## Rb2NbBr2I4 (C2/m), Cl substituting for I (3-fold site), 1 in 16
HSE results
remark: doubtful: it includes the strain energy of another functional's geometry
substitution energy: -0.81 eV

## scheelite-type ZrSiO₄, As dopant on an O site, substitution level 1/16
r²SCAN results
total spin moment per cell: 1 μ_B
maximum site-projected spin moment: 0.332 μ_B

## Pd₄SeS₇ (P3m1)
r²SCAN+D3(BJ) results
ΔH_f: -0.32 eV/atom

## wadsleyite (Mg₂SiO₄), Nb dopant on a Si site, substitution level 1/4
HSE results
calculated largest gap near E_F: 3.584 eV
calculated energy gap between occupied and unoccupied states: 2.140 eV
total spin moment per cell: 1 μ_B
observed: undoped Mg2SiO4 (forsterite, Pnma): band gap = 8.7 eV (300 K, normal-incidence specular reflectance)